First-principles data

At the r2SCAN meta-GGA level, Mg at the Cu(001)/TiN(001) coincidence interface (substituting for Cu 0.9 Å from the interface plane, one solute atom per 0.83 nm², matched at 13:9 surface cells, rotated by 33.7°, TiN strained by 1.5% and 1.5%) (remark: not checked against measurements; an idealized interface, with no sites tried inside the TiN) shows a dopant or impurity segregation energy, bulk Cu substitutional site as zero (negative if trapped) of -0.59 eV. According to r2SCAN meta-GGA, Zr in fcc Cu at the Σ = 11 symmetric tilt boundary, GB plane (332), rotation axis [1-10] (one solute atom per 1.20 nm²) (remark: this method missed its lab check) has an E_seg,min (from a bulk Cu substitutional site, negative if bound) of -0.85 eV.